LDA run on CuAu-ordered GaInSb2, (001) biaxial strain, ε = +0.5% finished: cell length a = 4.433 Å, length of lattice vector c = 6.205 Å, crystallographic density D_x = 5.830 g cm⁻³, mean nearest-neighbour (NN) spacing = 2.677 Å, shortest bond length from Ga to its first coordination sphere = 2.648 Å, maximum first-shell bond length around gallium = 2.648 Å
optB88-vdW run on CrSbI (P-6m2, No. 187), constrained to the WSbI lattice finished: DOS within ~0.2 eV of E_F = 0.879 states/eV per atom, spin polarization around the Fermi energy = 10.20 %, largest local spin magnetic moment μ_spin = 3.195 μ_B
PBEsol run on Ga2AsSb (P3m1, No. 156), constrained to the In2AsSb lattice finished: calculated E_gap = 0.00 eV [experimental value: unstrained GaAs0.5Sb0.5 (alloy, F-43m): band gap = 0.81 eV]
LDA run on rhenium telluride ReTe2 (R3m, No. 160) finished: calculated E_gap = 0.00 eV
PBE run on yttrium scandium indium nitride YSc2In2N5 (Cm, No. 8), (001) biaxial strain, ε = -1% finished: hole effective mass m_h* harmonically averaged over directions = 0.486 m₀, E_strain = 2.931 meV atom⁻¹, average in-plane stress (tensile positive) = -3.520 GPa
LDA run on TaMoSTe3 (P3m1) finished: DOS within ~0.2 eV of E_F = 0.600 states/eV per atom
CHGNet 0.3.0 (machine-learned potential) run on CdMg2O3 (Cm) finished: V/N = 13.9 Å³/atom
CHGNet 0.3.0 (machine-learned potential) run on V (Im-3m) finished: Voigt–Reuss–Hill shear modulus = 47.02 GPa, polycrystalline Young's modulus (Hill) = 128.6 GPa, C11 = 231.6 GPa, C12 = 126.0 GPa, C44 = 43.51 GPa, Poisson's ratio (Hill) = 0.367 [experimental value: shear modulus = 46.7 GPa (A2), Young's modulus = 127.6 GPa (A2), C11 = 229 GPa (bcc), C12 = 120.17 GPa (bcc, single crystal, 300 K), C44 = 43 GPa (bcc), Poisson's ratio = 0.365 (isotropic mean value)]